Computed values

| Formula | Symmetry | System | Functional | Result |
|---|---|---|---|---|
| orthorhombic Pb3Fe2Mn | Cmmm, No. 65 | - | PET-OMat-S (machine-learned potential) | minimum optical phonon frequency ω_min at the Γ point (imaginary modes negative) -41.73 cm-1 |
| cubic Ga2In6N | Fm-3m, No. 225 | - | HSE06 | minimum optical phonon frequency ω_min at the Γ point (imaginary modes negative) -39.14 cm-1 |
| tetragonal Ni9Co2As | P4/mmm, No. 123 | biaxially strained by -2.4% in the (001) plane, cell otherwise fixed | PBEsol | average distance from each atom to its closest neighbor 2.406 Å; shortest Co nearest-neighbour distance 2.406 Å; longest Co–X distance (X = first-shell neighbor) 2.423 Å |
| monoclinic CoFe5MnGe | P2/m, No. 10 | P2/m-type order, 32% pairs of dissimilar atoms | SevenNet-0 (machine-learned potential) | bulk elastic modulus 142 GPa |